tetragonal SrMgNi4O8 (I-4m2) (magnetic moments reversed on every other (100) plane) was studied in PBEsol, where its volume equals 12 Å³/atom.
Within PET-OMat-S (machine-learned potential), tetragonal ScLi2 (I4/mmm) (at the lattice parameters of ScAg2) is found to have a lowest optical phonon at the zone centre (negative if imaginary) of 266.2 cm⁻¹.